First-principles data

[r²SCAN] non-crystalline InGaZnO₄, Zn atom (bonded to 5 O; 2.49 Å from the defect) at interstitial H (charge -1; as a hydroxyl; nearest metals Zn at 2.4 Å, Zn at 2.5 Å, Ga at 2.5 Å, Ga at 2.5 Å and In at 2.8 Å) (remark: not checked against measurements; a learned potential made the glass; metals trap two of the electrons, and in HSE06 such forms are almost never as stable as charge +1; without the cell's charged background, about 0.2 eV higher per unit of positive charge; with the core hole its sign may differ): Zn 1s BE shift (initial state only) vs. mean Zn BE of the defect-free film = -0.33 eV, Zn 1s BE shift (initial state only, same atom, defective minus pristine) = -0.41 eV